## Ru3Cr (P-6m2, No. 187), Mo_Cr, 1 in every 9 substituted
r²SCAN results
electronic density of states near the Fermi level (within about 0.4 eV): 0.999 states/eV per atom

## GaAu4La2Si3 (C222, No. 21)
HSE12s results
electronic density of states near the Fermi level (within about 0.4 eV): 0.297 states/eV per atom

## ScPtPdIn (F-43m), Tl substituting for In, 1 in 8
r2SCAN+SOC results
electronic density of states near the Fermi level (within about 0.4 eV): 0.461 states/eV per atom

## AlCu4CoRu2 (R3m, No. 160)
GGA-PBEsol results
electronic density of states near the Fermi level (within about 0.4 eV): 0.783 states/eV per atom
spin polarization around the Fermi energy: -14.64 %
maximum local spin moment: 1.589 μ_B

## AlHf3CN (P-3m1, No. 164), B_C, 1 in every 8 substituted
SG4 results
remark: doubtful: the average over energy may be far from the value at the Fermi level itself, and can even change the other way
electronic density of states near the Fermi level (within about 0.4 eV): 0.358 states/eV per atom

## 6R-tantalum(IV) selenide
r2SCAN+rVV10 results
electronic density of states near the Fermi level (within about 0.4 eV): 0.534 states/eV per atom

## Au6Sr2Ge3 (P31m, No. 157), V_Au^0 (3-fold site), 33 atoms/cell
r²SCAN results
electronic density of states near the Fermi level (within about 0.4 eV): 0.388 states/eV per atom

## Nb4Zr3N7 (Cm, No. 8)
MS-PBEl results
electronic density of states near the Fermi level (within about 0.4 eV): 0.286 states/eV per atom

## Si8C7Ge (Pmm2, No. 25), B_C (site 2 of 5), 1 in every 14 substituted
r²SCAN results
electronic density of states near the Fermi level (within about 0.4 eV): 0.022 states/eV per atom

## CaInB2O6 (R-3)
HISS results
electronic density of states near the Fermi level (within about 0.4 eV): 0.330 states/eV per atom

## TaNb3Rh12 (Im-3m)
r²SCAN results
electronic density of states near the Fermi level (within about 0.4 eV): 0.580 states/eV per atom
formation energy referenced to the Pm-3m phases of TaRh3 and NbRh3: 0.509 meV/atom

## Hf2ZrNi2Si3 (C2/m), Pd substituting for Ni (site 1 of 2), 1 in 12
vdW-DF2 results
electronic density of states near the Fermi level (within about 0.4 eV): 0.519 states/eV per atom

## Ba3CaMg (Cmcm)
HSE06 results
electronic density of states near the Fermi level (within about 0.4 eV): 1.168 states/eV per atom

## Sn5Ge7 (P2, No. 3)
HSE06 results
electronic density of states near the Fermi level (within about 0.4 eV): 0.037 states/eV per atom

## VReCoPt (P2/m)
GGA-PBEsol results
remark: doubtful: it relaxed to a cell whose proportions differ from the given one's by over 8%
electronic density of states near the Fermi level (within about 0.4 eV): 0.812 states/eV per atom
VRH shear modulus G: 166.2 GPa
VRH-averaged elastic modulus E: 422.3 GPa
ν_VRH: 0.270
polycrystalline longitudinal elastic wave velocity vl: 5.785 km s⁻¹
aggregate shear-wave velocity VS: 3.246 km s⁻¹

## NbTa4Hf2C7 (I4mm, No. 107), B_C (site 7 of 7), B doping level: 7.14%
vdW-DF-cx results
electronic density of states near the Fermi level (within about 0.4 eV): 0.290 states/eV per atom

## ZrMnGe2 (P4/nmm)
r²SCAN results
remark: doubtful: the run may have ended in a false, metastable or unconverged electronic or spin state
electronic density of states near the Fermi level (within about 0.4 eV): 0.469 states/eV per atom
spin polarization around the Fermi energy: 0.95 %
maximum local spin moment: 2.821 μ_B

## Ga2Zn4Ba3 (C2/m, No. 12), Al_Zn (next to 2 Ga and 1 Zn), 1 in every 12 substituted
HSE06 results
electronic density of states near the Fermi level (within about 0.4 eV): 0.631 states/eV per atom

## Ga3Sc4Ge (Pmm2, No. 25), Sn_Ga (site 1 of 3), 1 in every 12 substituted
r2SCAN+SOC results
electronic density of states near the Fermi level (within about 0.4 eV): 0.654 states/eV per atom

## TaZr3Te8 (R-3m, No. 166)
rVV10 results
electronic density of states near the Fermi level (within about 0.4 eV): 0.463 states/eV per atom

## MoTaSiC3 (P3m1, No. 156), N_C (next to 3 Mo and 1 Ta), 1 in every 12 substituted
HSE06 results
remark: doubtful: the average over energy may be far from the value at the Fermi level itself, and can even change the other way
electronic density of states near the Fermi level (within about 0.4 eV): 0.271 states/eV per atom

## Pt3B (P222_1, No. 17), H_i^0, 32 atoms/cell
v2-sregTM results
electronic density of states near the Fermi level (within about 0.4 eV): 0.425 states/eV per atom

## Y4Sb3S (Cmmm, No. 65)
r2SCAN+SOC results
electronic density of states near the Fermi level (within about 0.4 eV): 0.263 states/eV per atom

## Fe4HfMg (F-43m, No. 216), Mn_Fe, 1 in every 16 substituted
GGA-PBEsol results
electronic density of states near the Fermi level (within about 0.4 eV): 0.877 states/eV per atom
spin polarization around the Fermi energy: 4.31 %
total spin magnetic moment of the cell: 21.14 μ_B
maximum local spin moment: 1.635 μ_B